We ran r²SCAN on Ga-site Sn adjacent to interstitial N in GaN (charge 0, C1 but nearly Cs symmetry, local vibrational mode: the 4th highest of 4, in a phonon gap) (remark: its lab check passed, but had no case like this) and found that its ν_harm(¹⁵N) − ν_harm(¹⁴N) for isotopic substitution of the defect N is -4.7 cm^-1 and its ¹⁴N → ¹⁵N isotope shift of the harmonic frequency for an N atom 1.57 Å from the defect N atom is -4.4 cm^-1.